DFT results

V6GaN (space group R-3) by PBEsol+DMFT => largest persistent d-electron local moment in the paramagnet 0.272 μ_B, largest equal-time local magnetic moment of any d shell 1.894 μ_B, quasiparticle mass enhancement 1.386
rhombohedral Na3Ag3As2 (space group No. 166) by r2SCAN meta-GGA => ΔH_f -0.36 eV per atom
rhombohedral Ni2MnTaO6 (space group No. 146) by r2SCAN meta-GGA (remark: doubtful) => DOS near E_F (about ±0.2 eV) 0.341 states/eV per atom
orthorhombic ordered AgSn0.5Si0.5Te2 (space group No. 40) by optPBE-vdW (remark: doubtful: it includes the strain energy of another functional's geometry) => ΔH_f 0.03 eV per atom